Q: What does r2SCAN+rVV10 give for an S atom (bonded to 3 Ru of the surface) of adsorbed atomic S on Ru(0001) with 1 ML of H in fcc sites (adsorption density 0.99 nm⁻²)?
A: The S(adsorbate)-Ru(surface) bond distance is 2.30 Å and the height h above the top non-H atom of the adsorbate-free slab is 1.8 Å.

Q: What does PBE0-D3(BJ)//ωB97X-D3(BJ) give for the gas-phase electron-impact dissociative ionization InBr3(C2H4) + e⁻ → C2H4⁺ + InBr3 + 2e⁻ (remark: not checked against measurements)?
A: The thermochemical threshold at 0 K is 10.74 eV.

Task: estimate the r2SCAN+rVV10 result for an inhibitor layer of butyl(dimethylamino)dimethylsilane (bound by SiMe2(nBu)(NMe2) → SiC8H20N* + ½ H2) on Mo (110), bare (surface cell area 1.54 nm², 0.7 molecules nm⁻²).
Answer: θ_vdW 0.38, widest opening diameter 7.3 Å and average layer height above the surface, taken at the molecules' uppermost atoms 5.4 Å

Q: What does RPBE give for the jump of one host Al atom into a neighboring Al vacancy in Ni5Al3 (Cmmm) (3.31 Å jump with fractional vector 0.5, 0.06, 0, from the 4j Al site to an equivalent one, with the a axis shorter than b) (remark: not checked against measurements)?
A: The activation barrier for the jump is 2.42 eV.

Task: estimate the LAK ΔSCF on r2SCAN geometries result for the nearest metal to an H on metal at interstitial H (charge -1) in a-In–Ga–Zn–O with cation ratio In:Ga:Zn = 10:1:1 (remark: not checked against measurements; a learned potential made the glass; without the cell's charged background, about 0.2 eV higher per unit of positive charge; some sites include a lasting rearrangement of the glass; most sites probably have a lower form).
Answer: In 3d ⟨ΔEb⟩ over 14 In sites (zero at the mean In binding energy of the film without defects) -0.14 eV, ΔEB(In 3d) relative to the In average in the defect-free film (minimum of 14 In sites) -0.62 eV, highest indium 3d binding-energy shift among the 14 sites occupied by indium, with that element's mean in the defect-free film taken as zero 0.20 eV, In 3d core-level shift (CLS) from the mean In 3d binding energy of the defect-free film, averaged over the 4 sites with 4 O and 1 H nearest neighbours 0.03 eV and In 3d core-level shift (CLS) from the mean In 3d binding energy of the defect-free film, averaged over the 10 sites with 5 O and 1 H nearest neighbours -0.20 eV

Q: What does HSE06 on r2SCAN+rVV10 geometries give for wurtzite-structure GaN with 16.7% of its cation sites occupied by Y ((0001) film, εxx = εyy = -1%, single SQS cell (Ga40Y8N48)) (remark: this method missed its lab check)?
A: The calculated band-gap energy (counting any defect levels) is 3.3 eV.

Q: What does scalar-relativistic ωB97M-V give for a single gas-phase pair of neutral S and Xe atoms (collision: head-on, energy: CM frame, electronic state: lowest found) (remark: not checked against measurements)?
A: The minimum approach distance at an energy of 1 eV is 2.146 Å, the minimum approach distance at an energy of 3 eV is 1.934 Å, the minimum approach distance at an energy of 10 eV is 1.686 Å, the minimum approach distance at an energy of 30 eV is 1.438 Å, the minimum approach distance at an energy of 100 eV is 1.136 Å and the minimum approach distance at an energy of 300 eV is 0.844 Å.

Task: estimate the ωB97M-V//ωB97X-D3(BJ) result for gaseous SiMe3(vinyl) (name: vinyltrimethylsilane).
Answer: change in cation energy upon geometry optimization from the neutral structure -0.54 eV

Task: estimate the DFT (LDA) result for La–Ce co-doped polar o-phase ZrO2 (Pca2_1) with La on 6.25% and Ce on 3.12% of cation sites, compensated by vacancies on 1.56% of O sites (fully relaxed (zero stress), one Zr29La2CeO63 SQS realization, single ferroelectric domain, Voigt axes 1 ∥ long lattice vector and 3 ∥ P counted from fluorite) (remark: not checked against measurements).
Answer: C44 78 GPa, C55 74 GPa and C66 105 GPa

Q: What does HSE06 ΔSCF give for a Si atom (bonded to 2 O at 1.63 to 1.64 Å and 2 Si at 2.34 to 2.37 Å; 0.5 Å into the Si from the Si/SiO2 interface at the channel's lower face) in a stack of HfO2/SiO2 on Si(001) (model 2) (remark: atoms' shifts narrowly missed their lab check; one small model of the interface; the frozen core made Si's shifts 12% too large in test molecules)?
A: The EB − ⟨EB⟩ for Si 2p (average taken inside the Si layer) is 1.71 eV.

Task: estimate the ωB97M-V//ωB97X-D3(BJ) result for the gas-phase dissociative ionization e⁻ + SiMe(NEt2) → SiMe + NEt2⁺ (rearranged) + 2 e⁻ (remark: not checked against measurements).
Answer: thermochemical threshold at 0 K 9.10 eV

Q: What does DFT (r2SCAN) give for Be-Sn co-doped wurtzite GaN with 16.7% Be and 16.7% Sn on the cation sites (fully relaxed, single Ga32Be8Sn8N48 SQS, single domain) (remark: not checked against measurements)?
A: The C11 is 333 GPa, the C12 is 120 GPa, the C13 is 93 GPa, the C33 is 354 GPa and the C44 is 91 GPa.

Task: estimate the DFT (PBEsol) result for tetragonal P42/nmc ZrO2 with Mg and W substituting 3.12% and 3.12% of the cations, respectively (σ = 0, single SQS configuration, Zr30MgWO64) (remark: the same calculation in r2SCAN+rVV10 missed its lab check).
Answer: mean static relative permittivity at constant strain 52.4, minimum principal static dielectric constant (clamped, constant strain) 20.9, intermediate principal value of the clamped static dielectric tensor 66.4 and maximum principal static dielectric constant, strain-clamped 70.0

Q: What does rev-vdW-DF2 give for a 4-layer WSe2 slab with the stacking sequence AbA BcB CbC BcB (stacking listed bottom to top, anions in uppercase) (remark: not checked against measurements)?
A: The lattice const. (fixed to the 1L value) is 3.299 Å, the interlayer binding energy per unit area per interface is 22.87 meV Å⁻², the electrostatic potential offset between vacuum plateaus (top minus bottom) is -53.4 mV and the out-of-plane dipole moment per unit area P_2D (positive upward) is -0.473 pC/m.

Q: What does HSE06 on r2SCAN+rVV10 geometries give for tetragonal (P42/nmc) HfO2 with Sn on 6.25% of the cation sites (clamped to the polar phase's (111) plane at -2% biaxial strain, in its own lowest orientation, one quasi-random Hf30Sn2O64 cell) (remark: not checked against measurements; the tetragonal cell is distorted, and is tetragonal only on average)?
A: The calculated band-gap energy (counting any defect levels) is 5.6 eV.

Task: estimate the optB88-vdW//r2SCAN+rVV10 result for tetrakis(dimethylamido)hafnium adsorbed on a full inhibitor layer of bis(dimethylamino)dimethylsilane (bound by SiMe2(NMe2)2 → SiC4H12N* + C2H6N*; 1.3 per nm²) on W (110), bare (lateral cell area: 1.48 nm²) (remark: not checked against measurements).
Answer: molecular ΔE_ads (negative for binding) -0.93 eV